Calculated properties

Within r2SCAN, a neutral Ti vacancy (V<sub>Ti</sub>) in CMgTi<sub>2</sub> (space group P6<sub>3</sub>/mmc, hexagonal) (32-atom simulation cell) is found to have a DOS within ~0.4 eV of E<sub>F</sub> of 0.718 states/eV per atom.
Within r2SCAN, a neutral Pt antisite on the Ga site (Pt<sub>Ga</sub>) in GaMg<sub>4</sub>Pt<sub>2</sub>Si (space group P-6m2, hexagonal) (32 atoms per supercell, pure elements as reference) (remark: doubtful) is found to have a ΔE<sub>f</sub> of 1.11 eV.